| formula | space group | system | method | remark | result | expt. |
|---|---|---|---|---|---|---|
| A15 PtV3 | Pm-3n, No. 223 | Ga_{Pt} center, 1 in 8 | DFT (r2SCAN) | - | ΔE_sub 0.55 eV | - |
| tetragonal Pt12CuMnTa2 | I4/mmm, No. 139 | - | BEEF-vdW | doubtful: it includes the strain energy of another functional's geometry | ΔH_f -0.49 eV/atom | - |
| hexagonal In3Zn2 | P6_3/mmc, No. 194 | Al_{In} center (10-fold site), 1 in 18 | DFT (LDA) | - | density of states within about 0.4 eV of the Fermi energy 0.369 states/eV per atom | - |
| Ag3AsSe4 | Pmn21 | (100) surface, 11.9 Å film | DFT (PBEsol) | - | E_vac − E_VBM 4.91 eV | - |
| MnGeCl4 | C2/m | neutral Ge-on-Mn antisite, 36-atom cell | DD-r²SCANH | - | calculated largest E_g near the Fermi energy 4.716 eV; calculated electronic gap between occupied and empty levels 4.716 eV; net spin magnetization integrated over the cell 25 μ_B; largest single-site spin moment (m_max) 4.613 μ_B | - |
| Be2Zn3SSe4 | Cm | (010) surface, 5.7 Å film | hybrid DFT (HSE06) | - | calculated band gap 3.00 eV | - |
| CsAuC2 | P4/mmm | (110) surface, 6.7 Å film | DFT (r2SCAN) | - | surface energy γ 0.14 J m-2 | - |
| monoclinic YSi | P2_1/m, No. 11 | - | DFT (r2SCAN) | - | density of states within about 0.4 eV of the Fermi energy 0.491 states/eV per atom; G_H 70.32 GPa; VRH Young's modulus 168.6 GPa; ν_H 0.199; longitudinal wave velocity of the polycrystalline aggregate 6.467 km s⁻¹; isotropic aggregate V_S 3.966 km s⁻¹ | - |
| CuF3 | - | V_{Cu}^× center in a sheet, 32-atom cell, F-rich | DFT (r2SCAN) | doubtful: two programs disagree under PBEsol | formation energy E_f 2.08 eV | - |
| MgCe2Ni2 | P4/mbm | (100) surface, 11.2 Å film | DFT (r2SCAN) | doubtful: the cell isn't fully relaxed | surface energy γ 1.24 J m-2 | - |
| orthorhombic FeSeO4(1 0 0) surface | Pmn2_1, No. 31 | 11.9 Å film | hybrid DFT (HSE06) | not the ground state | surface energy γ 0.34 J m-2 | - |
| rhombohedral MoTaZr2C4 | R3m, No. 160 | - | DFT (PBEsol) | - | calculated band gap 0.00 eV | - |
| rock-salt HgTe | - | - | hybrid DFT (HSE06) | - | incompressibility 55 GPa | HgTe (zincblende, F-43m): bulk modulus 43 GPa |
| trigonal AgLuTe2(11-20) surface | P-3m1, No. 164 | 10.6 Å film | HSE12s | doubtful: it includes the strain energy of another functional's geometry | surface energy γ 0.52 J m-2 | - |
| tetragonal IrBa2O4 | I4/mmm, No. 139 | Rb_{Ba} center, 1 in 10 | DFT (r2SCAN) | - | ΔE_sub 3.11 eV | - |
| MnPtSe4 | C2/m | sheet, 2 layers | DFT (r2SCAN) | not the ground state | largest single-site spin moment (m_max) 3.367 μ_B | - |
| trigonal Sn8Cu5Au3 | P3m1, No. 156 | - | hybrid DFT (HSE06) | - | density of states within about 0.4 eV of the Fermi energy 0.289 states/eV per atom | - |
| inverse spinel NiFe2O4 | Imma | Cr substituting for Ni, 1 in 4 | r²SCAN+rVV10 | - | ΔE_sub -2.95 eV | - |
| Sc2TiB6 | P6/mmm | (10-10) surface, 4.6 Å film | DFT (PBEsol) | - | density of states within about 0.2 eV of the Fermi energy 0.436 states/eV per atom | - |
| rhombohedral AgLaSeTe | R-3m, No. 166 | Bi_{Se} center, 1 in 8 | DFT (r2SCAN) | - | lattice parameter along the a axis 4.837 Å; c 35.90 Å; ⟨d⟩ from the doped site to its 4 NNs 3.101 Å; lattice volume change on a per-atom basis 1.841 % | - |
| orthorhombic RhAg5Ir8 | Amm2, No. 38 | - | DFT (r2SCAN) | - | cell volume per atom 15.3 Å^3/atom | - |
| cubic MnTlCs2Cl6 | Fm-3m, No. 225 | - | hybrid DFT (HSE06) | - | calculated band gap 0.00 eV | - |
| Ti6CoCu5 | C2/m | (001) surface, 18.9 Å film | DFT (LDA) | - | density of states within about 0.2 eV of the Fermi energy 1.388 states/eV per atom; spin polarisation in the vicinity of the Fermi level 0.64 %; largest single-site spin moment (m_max) 0.212 μ_B | - |
| monoclinic Cd2P3I(0 1 0) surface | C2/c, No. 15 | 13.9 Å film | BEEF-vdW | - | EA 4.52 eV | - |